Computed values

* triclinic PbH3F2NOS in P-1, external pressure of 0.5 GPa: PET-MAD-S 1.6+D3(BJ) (machine-learned potential) atomic volume 13.7 Å3/atom
* tetragonal Ba2RuHgN in P4/mmm: MACE-MPA-0 (machine-learned potential) atomic volume 28.2 Å3/atom
* trigonal Al2B2P3Sb in P3m1: r2SCAN+SOC atomic volume 17.6 Å3/atom
* hexagonal TaW2 in P6_3/mmc: LDA atomic volume 16.7 Å3/atom